Ge1 Si2 Sn1(11-20) (space group P3m1, #156), d_slab = 8.1 Å, hydrogen termination
functional: PBEsol
computed bandgap: 1.36 eV

C1 Ge3 Si16 (space group P1, #1)
functional: GFN1-xTB (tight binding)
volume: 20.9 Å³ per atom